Simulation summary

rev-vdW-DF2 gives Al(dmap)I2 adsorbed on Al-terminated NiAl(100) (dmap: 1-dimethylamino-2-propoxide) (remark: this method missed its lab check on binding energies; some starts fell apart, so it may be short-lived) a harmonic free energy of adsorption at 10 Pa (200 °C) of -1.46 eV, a harmonic free energy of adsorption at 10 Pa (300 °C) of -1.16 eV and a harmonic free energy of adsorption at 10 Pa (400 °C) of -0.86 eV.